An O atom (neighbours In at 2.13 Å (which has 5 O), In at 2.15 Å (6 O), In at 2.16 Å (6 O)) in underdense amorphous InGaZnO<sub>4</sub> of density 5.24 g/cm³ (defect-free, quenched sample 2, 1 eV broadening, energy scale calibrated to ZnO's measured peak) was studied in r2SCAN with a full core hole (remark: not checked against measurements; a learned potential made the glass), where its oxygen K-edge photoabsorption cross section at peak 1 of 3 equals 1.22 Mb, its O K-edge absorption cross section at the 2nd of 3 peaks equals 0.69 Mb and its oxygen K-edge X-ray absorption cross section at peak 3 of 3 equals 0.48 Mb.